crystal & symmetry & case & functional & remark & result & expt. \\
\hline
scheelite-type lutetium orthovanadate & No. 88 & biaxially strained by +1% in the (110) plane & r2SCAN & - & theoretical min. direct gap 2.897 eV & unstrained LuVO4 (I41/amd): band gap 3.8 eV (single crystal) \\
Ta$_5$V & No. 65 & biaxially strained by +2.25% in the (010) plane & r2SCAN & without LO-TO splitting & maximum zone-center phonon frequency (no LO-TO splitting) 216 1/cm & - \\
PbGe$_5$ & No. 8 & - & SOGGA & - & N(E) within ~0.4 eV of E$_F$ 0.144 states/eV per atom & - \\
RuRhPtAl$_3$ & No. 38 & biaxially strained by +1.5% in the (001) plane & r2SCAN & - & longest Rh–X distance (X = first-shell neighbor) 3.131 angstrom; (001) out-of-plane strain -1.201 % & - \\
ordered W$_{0.5}$Mo$_{0.5}$Se$_2$ & No. 8 & - & rVV10 & - & cell volume per atom 21.3 Å^3/atom & - \\
RhPt$_2$Al$_4$ & No. 166 & - & optPBE-vdW & - & heat of formation -1.03 eV atom⁻¹ & - \\
Mg$_2$HgSTe$_2$ & No. 44 & - & DD-RSH-CAM & - & theoretical bandgap energy 2.14 eV & - \\
BaMgNF & P4/nmm & - & N12-SX & - & theoretical min. direct gap 3.603 eV & - \\
Pt$_5$Au & No. 189 & lattice fixed to that of Pt$_5$Cu & HSE06 & - & N(E) within ~0.2 eV of E$_F$ 1.169 states/eV per atom & - \\
barium aluminum tantalate & No. 225 & - & GW (G0W0 from HSE06) & - & theoretical bandgap energy 5.86 eV & - \\
HfTaIn$_4$ & No. 123 & biaxially strained by +1% in the (001) plane & r2SCAN & - & (001) out-of-plane strain -0.520 % & - \\
YTi$_2$TaO$_8$ & No. 119 & - & r2SCAN+D3(BJ)-ATM & doubtful: it includes the strain energy of another functional's geometry & heat of formation -3.31 eV atom⁻¹ & - \\
NbRhSb & No. 216 & - & PET-OMat-S (machine-learned potential) & - & cell volume per atom 20.1 Å^3/atom & - \\
delta-tungsten mononitride & - & applied [0001]–[1$\bar{1}$00] shear of +2.25% & r2SCAN & - & average nearest-neighbor distance 2.168 angstrom; d$_{min}$(N–first shell) 2.168 angstrom; longest N–X distance (X = first-shell neighbor) 2.217 angstrom & - \\
HfZr$_3$Zn$_2$In$_2$ & No. 107 & - & PET-OMAD-S (machine-learned potential) & - & isotropic aggregate V$_S$ 2.292 km/s; Debye temperature from elastic wave velocities 283.8 K & - \\
AgRhS$_2$ & No. 166 & - & PBEsol & - & lowest ω$_{opt}$(Γ) (< 0 if imaginary) 68.90 1/cm & - \\